{"compound": "amorphous In-Ga mixed oxide with a molar In-to-Ga ratio of 1:5", "system": "Ga atom (neighbours O at 1.83, 1.90, 2.12 and 2.23 Å; H at 1.58 Å; nearest metal Ga at 2.86 Å; 1.58 Å from the defect) at an O vacancy holding one H (charge +1; as H on metal; the missing O was bonded to 3 Ga; nearest metals Ga at 2.0 Å, Ga at 2.1 Å, Ga at 2.2 Å, In at 3.5 Å and In at 3.7 Å)", "method": "r2SCAN ΔSCF", "remark": "not checked against measurements; a learned potential made the glass; without the cell's charged background, about 0.2 eV higher per unit of positive charge", "ΔBE(Ga 2p) relative to the Ga mean in the defect-free film [eV]": 0.15}
{"compound": "(0001) face of beta-Si3N4 carrying 6.0 NH2 sites and 6.0 NH sites per nm²", "system": "band of the antisymmetric C-H stretch of CH2 bonded to C and Si (one mode per cell) at the reacting site after the step N-H* + Si(nPr)(OMe)3 → N-Si(nPr)(OMe)2* + MeOH, cell area 1.5 nm²", "method": "DFT (PBEsol)", "remark": "such values missed their lab check in r2SCAN+rVV10; the product may have lower forms", "ν̃_harm [1/cm]": 2959}
{"compound": "surface reaction CH3CH2I* → CH3CHI* + H* over Ir(111) at a Me-amd coverage of 2.5 per nm²", "system": "1.61 nm² cell, Me-amd: N,N'-dimethylacetamidinate", "method": "RPBE//rev-vdW-DF2", "remark": "not checked against measurements", "ΔE_rxn (species adsorbed separately) [eV]": 0.64}
{"compound": "amorphous In-Zn mixed oxide with a molar In-to-Zn ratio of 1:3", "system": "Zn atom (bonded to 5 O; to 4 O without the defect; 3.71 Å from the defect) at an O vacancy with one H 3.0 Å away (charge -1; as H on metal; the missing O was bonded to 1 In and 3 Zn; the metals nearest to the vacant site are Zn at 1.4 Å, Zn at 1.5 Å, In at 2.1 Å, Zn at 2.5 Å and Zn at 3.2 Å)", "method": "HSE06 on r2SCAN geometries", "remark": "such values missed their lab check; a learned potential made the glass; it may ionize in a larger cell; metals trap two of the electrons, and in HSE06 such forms are almost never as stable as charge +1", "⁶⁷Zn NQCC (C_Q) [MHz]": -18.6}
{"compound": "amorphous In-Ga mixed oxide with a molar In-to-Ga ratio of 2:1", "system": "O atom (bonded to 1 In and 2 Ga; 2.55 Å from the defect) at an O vacancy holding one H (charge -1; as H on metal; the missing O was bonded to 4 In; nearest metals In at 2.1 Å, In at 2.2 Å, In at 2.3 Å, In at 2.4 Å and Ga at 2.7 Å)", "method": "DFT (r2SCAN)", "remark": "not checked against measurements; a learned potential made the glass; it may ionize in a larger cell; metals trap two of the electrons, and in HSE06 such forms are almost never as stable as charge +1; without the cell's charged background, about 0.2 eV higher per unit of positive charge; with the core hole its sign may differ", "initial-state contribution to the O 1s binding energy shift from the average over O atoms in the defect-free film [eV]": 0.17, "defect-induced initial-state shift in the O 1s binding energy of the same atom [eV]": 0.04}
{"compound": "bare amorphous Al2O3", "system": "one impact of a neutral 15 eV Ar atom, incident along the normal, aimed at a point 0.1 Å from the highest atom, which is O, on a line that passes 0.10 Å from O at the top and 1.49 Å from Al 0.5 Å below the top, slab at 0 K, depths below the host's highest atom, negative above it", "method": "r2SCAN molecular dynamics", "remark": "the total energy wasn't well conserved; one trajectory, not a mean; a learned potential made the glass", "projectile's kinetic energy 1.3 fs into the simulation [eV]": 15.01, "projectile's kinetic energy 8.9 fs into the simulation [eV]": 14.85, "projectile's kinetic energy 16.7 fs into the simulation [eV]": 13.08, "projectile's kinetic energy 23.8 fs into the simulation [eV]": 7.33, "projectile's kinetic energy 27.8 fs into the simulation [eV]": 4.10, "projectile's kinetic energy 56.1 fs into the simulation [eV]": 0.32}
{"compound": "monoclinic HfO2", "system": "Si_Hf–W_Hf center, charge -2, spin 1, about C1 symmetry, nucleus: O with 3 Hf at 2.04 to 2.15 Å, 2.76 Å from the atom with the most spin", "method": "hybrid DFT (HSE06)", "remark": "may be spin-contaminated", "p-orbital spin population in the atom's PAW sphere [electrons]": 0.021}
{"compound": "amorphous Ga-Zn mixed oxide with a molar Ga-to-Zn ratio of 1:5", "system": "Zn atom (bonded to 4 O; 3.43 Å from the defect) at an O vacancy (charge 0; the missing O was bonded to 1 Ga and 2 Zn; nearest metals Zn at 1.6 Å, Zn at 1.6 Å, Ga at 1.6 Å, Zn at 3.2 Å and Zn at 3.4 Å)", "method": "DFT (r2SCAN)", "remark": "not checked against measurements; a learned potential made the glass; with the core hole its sign may differ", "initial-state contribution to the Zn 1s binding energy shift from the average over Zn atoms in the defect-free film [eV]": -0.26, "defect-induced initial-state shift in the Zn 1s binding energy of the same atom [eV]": 0.01}
{"compound": "hexagonal Pd2Si", "space_group": "P-62m, no. 189", "system": "Hf_Pd center, most favorable crystallographically distinct site, rich conditions limited only by the pure elements or spontaneous vacancies, no other intermetallics or compounds included", "method": "DFT (r2SCAN)", "remark": "not checked against measurements; the whole cell distorts, so it may depend on the cell's size", "Hf impurity formation energy in the Pd-rich limit, referenced to bulk Hf [eV]": -0.16, "Hf impurity formation energy in the Si-rich limit, referenced to bulk Hf [eV]": -1.19}
{"compound": "gaseous PdCl2(cod)", "system": "name: dichloro(1,5-cyclooctadiene)palladium", "method": "G0W0@ωB97X-D3(BJ)//ωB97X-D3(BJ)", "remark": "not checked against measurements", "negative of the energy of occupied level 7 relative to vacuum, counted from the highest, degenerate levels grouped [eV]": 11.4, "negative of the energy of occupied level 8 relative to vacuum, counted from the highest, degenerate levels grouped [eV]": 12.3, "negative of the energy of occupied level 9 relative to vacuum, counted from the highest, degenerate levels grouped [eV]": 12.3, "negative of the energy of occupied level 10 relative to vacuum, counted from the highest, degenerate levels grouped [eV]": 12.3, "negative of the energy of occupied level 11 relative to vacuum, counted from the highest, degenerate levels grouped [eV]": 12.7, "negative of the energy of occupied level 12 relative to vacuum, counted from the highest, degenerate levels grouped [eV]": 13.7}
{"compound": "cubic AlNi3", "space_group": "Pm-3m, no. 221", "system": "V_Al–N complex, N with 5 NN Ni, one host atom moved: Ni_Ni → Ni_Al, incl. E_f of the vacancy, N relative to N2(g), removed Al relative to pure Al", "method": "r2SCAN+rVV10 on rescaled r2SCAN geometries", "remark": "not checked against measurements; run without spin, though r2SCAN would give the crystal moments", "solution energy E_sol excluding zero-point energy [eV]": 3.15, "E_sol incl. r2SCAN ZPE [eV]": 3.18}
{"compound": "fluorinated ZnO(10-10) surface of wurtzite, 11.9 F per nm²", "system": "C atom (in C2H6Ga; bonded to 3 H and Ga; one of 2 alike) of reacted GaMe3 (split into C2H6Ga (on F and O) and CH3 (on Zn)), 0.75 nm⁻² coverage", "method": "PBEsol ΔSCF on r2SCAN+rVV10 geometries", "remark": "not checked against measurements; the surface is metastable, as it has a lower form; other products may be lower", "C 1s core-electron binding energy shift (ΔCEBE) from C attached to 3 H and one Ga in gaseous Me3Ga [eV]": 0.09}
{"compound": "gas-phase dissociative ionization e⁻ + CrCp(OH) → CrCp + OH⁺ + 2 e⁻", "method": "r2SCAN-D4//ωB97X-D3(BJ)", "remark": "not checked against measurements", "0 K thermochemical limit for the reaction [eV]": 17.49}
{"compound": "monoclinic O2Zr", "space_group": "P2_1/c, no. 14", "system": "Si_Zr–H_i center, charge 0, spin 1/2, about C1 symmetry, nucleus: O with 1 Si at 1.64 Å and 2 Zr at 2.16 to 2.17 Å, 1.64 Å from the atom with the most spin", "method": "hybrid DFT (HSE06)", "remark": "this charge is never the stable one", "p-orbital spin population in the atom's PAW sphere [electrons]": 0.027}
{"compound": "Si", "system": "Au substitutional next to vanadium at an interstitial site, charge +2, spin 1, about C2v symmetry, nucleus: Si with 3 Si at 2.35 to 2.39 Å, 1 V at 2.45 Å and 1 Au at 2.48 Å, 2.45 Å from the atom with the most spin, mean of 2 alike", "method": "r2SCAN on HSE06 geometries", "integrated spin magnetization in the atom's Voronoi volume [electrons]": -0.085}
{"compound": "reaction Ru(Cp)* → Ru* + (Cp)* on Al-terminated RuAl(100) precovered with 7.4 Al per nm²", "system": "surface cell area 1.07 nm²", "method": "r2SCAN+rVV10//rev-vdW-DF2", "remark": "this method puts whole depositions too far uphill", "ΔE_rxn (species adsorbed separately) [eV]": 1.99}